{"compound": "2H-molybdenum disulfide", "system": "N_S–Ti_Mo, 2H polytype, lattice fixed to experiment, defect charge -1, point group Cs", "method": "DFT-PBEsol", "length of the defect's N-Ti bond [Å]": 1.963}